Q: What does HSEsol give for NbS (niobium monosulfide) [P-6m2, hexagonal] (+2% (10-10) biaxial strain)?
A: The theoretical energy band gap is 0.00 eV.

Task: estimate the DFT (PBEsol) result for ZrMn2Zn3 [P4/mmm, tetragonal] (-1% (001) biaxial strain).
Answer: theoretical energy band gap 0.00 eV